DFT results

the transition state of the gas-phase reaction Mo(MeCp)(CO)2(NO) + Si(NH2)4 → Mo(NH2)(CO)2(NO) + Si(NH2)3(cyclo[C(CH3)CHCHCHCH]) (singlet path, step 1 of 2; second reactant: a molecular model of an amino group; surface modeled: silicon nitride) was studied in ωB97X-D3(BJ) (remark: another of the model's groups binds in the highest saddle, which may lie too low), where its d(Si–C) for the bond formed by the reaction equals 2.09 angstrom and its MBO of the Si–C bond that forms in the reaction equals 0.72.
the gas-phase reaction Al(CH3CH(CH3)O)(CH3)2 + cyclo[NHSiH2NHSiH2] → Al(NHSiH2NHSiH2CH3)(CH3CH(CH3)O)(CH3) (second reactant: a molecular model of a silazane ring of two Si; surface modeled: silicon nitride) was studied in ωB97X-D3(BJ), where its distance between the Al and C atoms of the reacting bond in the first reactant equals 1.95 angstrom, its first-reactant Mayer bond order for the Al–C bond that undergoes reaction equals 1.08 and its q_Hirshfeld(Al) in the first reactant equals 0.61 e.
Interstitial B in monoclinic HfO2 (space group P21/c) (net spin 1 μB at charge -2 and 0 μB at charge -3, in a metastable form at charge -3) was studied in DD-r2SCAN (remark: one charge is never the lowest (negative U)), where its charge-state transition level (2−/3−) referenced to the VBM equals 5.38 eV and its charge-state transition level (2−/3−) under the CBM equals 1.20 eV.
Within r2SCAN ΔSCF, an O atom (neighbours In at 2.04 Å (which has 4 O), In at 2.07 Å (5 O), In at 2.07 Å (5 O); 2.55 Å from the defect) at an O vacancy holding one H (charge +1; as H on metal; the missing O was bonded to 2 In and 1 Ga; nearest metals Ga at 1.8 Å, In at 2.6 Å, In at 2.6 Å, Ga at 2.9 Å and In at 3.6 Å) in non-crystalline In-Ga oxide of metal composition In:Ga = 3:1 (remark: not checked against measurements; a learned potential made the glass; without the cell's charged background, about 0.2 eV higher per unit of positive charge) is found to have a XPS chemical shift ΔEb of the O 1s level relative to its mean in the defect-free film of 0.13 eV.
A Ga atom (bonded to 4 O; 2.65 Å from the defect) at interstitial H (charge +1; as a hydroxyl; nearest metals Zn at 2.3 Å, Ga at 2.5 Å, Zn at 2.6 Å, Ga at 2.7 Å and Zn at 3.4 Å) in amorphous InGaZnO4 was studied in HSE06 on r2SCAN geometries (remark: such values missed their lab check; a learned potential made the glass), where its nuclear quadrupole coupling constant C_Q of ⁷¹Ga equals 20.9 MHz.
Interstitial Ti in FeSi-type RuSi (space group P213) was studied in DFT-HSE06 (remark: this charge state isn't settled), where its minimum Ti–Si interatomic distance in charge state +4 equals 2.32 angstrom.
Within HSE06 on r2SCAN geometries (VASP), substitutional Sc on the Si site at the (3,1) single Shockley stacking fault on the (0001) plane in SiC (space group P6₃mc) (4H polytype, Zhdanov notation read towards the Si face, charge state -1, referenced to its bulk cubic site on the lower-energy side of the polar fault) (remark: not checked against measurements; uncertain by about 0.005 eV from the potential step across the fault) is found to have a site energy at 0.9 Å from the fault center toward the anion face (cubic stacking) of 0.219 eV, a site energy at 1.6 Å from the fault center toward the cation face (hexagonal stacking) of 0.147 eV and a site energy at 4.1 Å from the fault center toward the cation face (hexagonal stacking) of -0.053 eV.
Within r2SCAN on r2SCAN+rVV10 geometries, intact adsorbed ZnEt2 on adsorbate-free Al(111) (adsorption density 0.91 nm⁻²) (remark: at best metastable, as a reacted form is lower) is found to have a work function after adsorption of 4.08 eV.
Within DFT-PBEsol, the band of the Hf-N stretch of N bonded to two C and Hf (mixed with the rock of CH3 bonded to C; skeletal bend at N bonded to two C and Hf; 3 modes per cell) at the reacting site after the step Si-H* + Hf(NEtMe)4 → Si-Hf(NEtMe)3* + HNEtMe on Si(100)-(2×1), with one H on each dimer atom (1.2 nm² cell) (remark: the product may have lower forms) is found to have an average interatomic distance in the bonds that stretch of 2.006 angstrom.
Within ωB97M-V//r2SCAN+rVV10, the HfCl₄ + clean bixbyite In₂O₃(111) system (coverage 0.56 per nm², reacted: split into HfCl3 (on In and O) and Cl (on In), 1 Hf-Cl bond opened) (remark: not checked against measurements; other products may be lower) is found to have a reactive adsorption energy E_ads vs. gas-phase adsorbate (more negative = stronger binding) of -3.80 eV.
Within transition-state theory on rev-vdW-DF2 on r2SCAN+rVV10 geometries, one CO molecule in amorphous SiN:H network in which H makes up 20% of the atoms (Si₄₄N₆₂H₂₆ cell) (remark: not checked against measurements; the glass is a bond-switching model; for the intact gas, which may also react with the glass; uncertain by an order of magnitude or more; a real film may be far more permeable; in some cells what the saddle joins is unconfirmed, or the gas reacts beyond the saddle) is found to have a dilute-gas permeability at 25 °C (log10 of the value in mol/(m s Pa), median of 5 cells) of -59.5, a dilute-gas permeability at 200 °C (log10 of the value in mol/(m s Pa), median of 5 cells) of -43.4 and a dilute-gas permeability at 400 °C (log10 of the value in mol/(m s Pa), median of 5 cells) of -35.2.
A Zn atom (bonded to 4 O and 1 H; to 4 O without the defect; 1.86 Å from the defect) at an O vacancy holding two H (charge +2; as one H on metal and a hydroxyl; the missing O was bonded to 2 In and 1 Zn; nearest metals Zn at 1.9 Å, In at 2.0 Å, In at 2.3 Å, In at 3.2 Å and In at 3.4 Å) in non-crystalline In-Zn oxide of metal composition In:Zn = 1:1 was studied in HSE06 on r2SCAN geometries (remark: such values missed their lab check; a learned potential made the glass), where its C_Q(⁶⁷Zn) equals 24.7 MHz.